First-principles data

Calculations on Li on Zn's site in wurtzite ZnO [P63mc] with PBE0 (remark: a level of Li_Zn(0) may be missing; Li_Zn probably holds its hole too weakly here) yield a transition level above valence band (0/-1) of 0.50 eV. In experiments on ZnO (P63mc), the defect level above the valence band is 800 meV (for Li, deep acceptor, Li on Zn site).